First-principles data

SiO2(101) (α-cristobalite, single SiOH: 4.9 nm⁻²), Hf atom (in Cl2H2HfN; bonded to N and 2 Cl, and to 2 O of the surface) of the adsorbed product of the step O-HfCl3* + NH3 → O-HfCl2(NH2)* + HCl (earlier: HfCl4 binds at O-H and loses Cl as HCl), θ = 0.61 nm⁻² | HSE06 ΔSCF on r2SCAN+rVV10 geometries (remark: not checked against measurements; the product may have lower forms; less sure for a transition metal in a compound) | core-level Hf 4f7/2 binding-energy shift (relative to Hf bonded to 4 Cl in gaseous HfCl4) -1.28 eV
surface-hydroxylated m-HfO2(-111) (2.3 OH_t and 2.3 OH_br per nm²), Hf atom (in C8H21HfN2O; bonded to 2 N and O, and to 2 O of the surface) of the adsorbed product of the step O-Hf(NEt2)3* + H2O → O-Hf(NEt2)2(OH)* + HNEt2 (earlier: Hf(NEt2)4 binds at O-H and loses NEt2 as HNEt2), θ = 0.76 nm⁻² | PBEsol ΔSCF on r2SCAN+rVV10 geometries (remark: not checked against measurements; the product may have lower forms; less sure for a transition metal in a compound) | core-level Hf 4f7/2 binding-energy shift (relative to Hf bonded to 4 N in gaseous Hf(NEt2)4) 0.79 eV